Computed values

F on O's site next to interstitial H in monoclinic HfO2 in P21/c (on the O site with 3 Hf neighbours at a mean 2.08 Å, net spin 0 μB at charge 0 and 1 μB at charge -1) was studied in HSE06 (remark: one charge is never the lowest (negative U); from an extrapolated curve; such values missed their lab check), where its E(q = -1, Req of q = 0) − E(q = -1, Req of q = -1) equals 0.77 eV and its Huang–Rhys factor S for relaxation in charge state -1 from the geometry of charge state 0 equals 20.